When a sheet of WMoSe4 (Pmma) (1 layer) is calculated with DFT-r2SCAN, the electron affinity is 3.7 eV.
We ran PET-OMAD-S+D3(BJ) (machine-learned potential) on ordered AgBr₀.₇₅Cl₀.₂₅ (Pm3̄m) and found that its formation energy is -0.4 eV per atom.